gaseous Ir(hfac)(C2H4)2⁺, doublet, cation of: bis(ethylene)(hexafluoroacetylacetonato)iridium; ωB97X-D3(BJ); stockholder (Hirshfeld) charge on Ir: 0.50 e; Hirshfeld charge on the hexafluoroacetylacetonato ligand: 0.02 e; Hirshfeld charge on each ethylene ligand: 0.24 e; Hirshfeld ρ_s(Ir): 0.93; Hirshfeld spin population on the hexafluoroacetylacetonato ligand: 0.04; Hirshfeld spin population on each ethylene ligand: 0.02